Computed values

At the r²SCAN level, AuTa4 (space group No. 69) (remark: metallic, and in good metals electrons carry most of the heat) shows a bulk over shear modulus of 4.02, a longitudinal sound speed of 3.93 km/s, a transverse sound speed of 1.70 km/s, a mean sound speed of 1.92 km/s, a Debye temperature of 219 K and a minimum lattice thermal conductivity of 0.60 W/(m K).